According to BEEF-vdW, neutral zirconium on the niobium site (site 1 of 2) in C4Nb3Zr (R-3m) (32-atom simulation cell) has a mean density of states in a window of roughly ±0.4 eV centred on EF of 0.334 states/eV per atom.